At the r2SCAN level, orthorhombic Br1 I2 Li1 Na2 (Cmcm, no. 63) shows an ε(0) of 16.2.
According to PBEsol, Hf3W3Ge2Si (P-62m) has an incompressibility of 200 GPa.
At the PET-MAD-S 1.6 (machine-learned potential) level, NiAs-type aluminum arsenide (P63/mmc, no. 194) ((0001)-plane biaxial strain: -2.4%) shows a strain energy of 11.13 meV per atom and an average in-plane stress (tensile positive) of -4.164 GPa.
At the HSE06 level, orthorhombic Ag1 Ge1 N1 O1 (Pmmn, no. 59) (remark: doubtful: it relaxed to a cell whose proportions differ from the given one's by over 8%) shows an incompressibility of 115 GPa.
According to rVV10, rhombohedral In1 Sb1 Te3 (R3m, no. 160) (shear strain of +4.5% between the [1-100] and [0001] directions) has a frequency of the lowest Γ-point optical mode (negative values denote imaginary frequencies) of 29.88 cm^-1.
At the PBEsol level, trigonal CdP2O6 (cadmium metaphosphate) (P-31m, no. 162) shows a formation energy per atom of -1.94 eV per atom.
At the r2SCAN level, trigonal La3 Se6 Y1 (P3m1, no. 156) shows a computed VBM–CBM gap of 2.02 eV.
At the r2SCAN level, rhombohedral Ag4 Pd1 Y1 (R3m, no. 160) shows a formation energy per atom of -0.29 eV per atom.
At the PBEsol level, Ba2PbF6 (Immm) (-0.8% biaxial strain in the (010) plane) shows a frequency of the lowest Γ-point optical mode (negative values denote imaginary frequencies) of 46.90 cm^-1.
According to LDA, cubic SnS2 (tin disulfide) (Fd-3m, no. 227) (under uniaxial strain of -3.6% in the [001] direction, other dimensions fixed) has a strain energy of 7.018 meV per atom and a uniaxial normal stress (compression negative) of -2.862 GPa.
At the LDA level, tetragonal Au1 In1 Sn1 (I4/mmm, no. 139) shows a formation energy per atom of -0.07 eV per atom.
According to PBEsol+DMFT, orthorhombic S8 Ta1 V2 W1 (Pmm2, no. 25) ((010)-plane biaxial strain: +1.6%) has a max. long-lived d moment (PM state) of 0.868 μ_B, a largest instantaneous d-electron local moment of 1.940 μ_B and a quasiparticle mass enhancement factor m*/m_b of 1.591.
According to vdW-DF2, tetragonal Cs1 Na2 Rb1 S2 (P4mm, no. 99) has a computed direct gap E_g,dir of 2.105 eV.
At the LDA level, monoclinic Bi1 O6 Pb2 Y1 (C2/m, no. 12) shows a cell volume per atom of 14.7 A^3/atom.
According to vdW-DF-cx, rhombohedral CsOsF6 (cesium hexafluoroosmate(V)) (R-3, no. 148) (+3% [1-100] uniaxial strain) has a magnetic moment per atom of 0.38 Bohr magnetons per atom.
At the PBEsol level, cubic O1 Sn2 Zr6 (Fm-3m, no. 225) (remark: doubtful: the cell is unstable against strain in DFT) shows an elastic stiffness coefficient c11 of 91.12 GPa, an elastic stiffness coefficient c12 of 147.3 GPa and an elastic stiffness coefficient c44 of 45.50 GPa.